Simulation summary

We ran r²SCAN+D4 on CCl3F3Si (space group C2/m) (pressure: 3 GPa) and found that its hole mass (harmonic mean over directions) is 2.006 m_e.